Compound & System & Theory & Remark & Result \\
\hline
α-quartz SiO2(0001) with 9.7 geminal silanols per nm² & ordered monolayer of the silanetriol C11H26O3Si (O-H* + R-Si(OH)3 → O-Si(OH)2R* + H2O, R = undecyl), 4.87 molecules per nm², 1 per cell & BEEF-vdW on rev-vdW-DF2 geometries & this kind of calculation missed its lab check; such changes were mostly too negative; the silanes aren't cross-linked; includes a rearrangement of the surface & work function shift relative to the uncoated surface, from the vacuum potential step in the absence of band bending -1.33 eV \\
the aqueous cleavage of the Si-N bond of Si(NH2)3-N(CH3)2 (a cluster model of SiCN) by HF with H3O⁺ & 3 further explicit waters, etchant at 1 mol/L, its parts already together, an alternative to the lowest path found, associative path & LC-ωPBE-D3(BJ)/SMD//B3LYP-D4 & this method missed its lab check; ωB97M-V's Si-N barriers are far below those from measured etch rates & activation free energy at 25 °C (largest rise from the reactants or any earlier minimum) 45.8 kJ mol⁻¹ \\
the reaction Ta(CH3OH)(NH2)* → Ta(NH2)* + CH3OH* on N-terminated ε-TaN(10-11) & - & r2SCAN+rVV10//rev-vdW-DF2 & this method puts whole depositions too far uphill & energy of reaction with all species adsorbed separately -0.16 eV \\
aqueous [CuF$_{3}$(H$_{2}$O)]⁻ ion & square planar, doublet & ωB97M-V/SMD//B3LYP-D4 with no outer waters & - & min. Cu-F Wiberg bond order (WBO) 0.23; maximum Cu–F bond order (Wiberg) 0.24; Cu–OH₂ bond order (Wiberg) 0.15 \\